Simulation summary

crystal; space group; functional; E_form [eV atom⁻¹]
La2NiSi3; Pmm2; DFT-PBEsol; -0.83
InAl2AsBi2; P3m1; DFT (r2SCAN); -0.10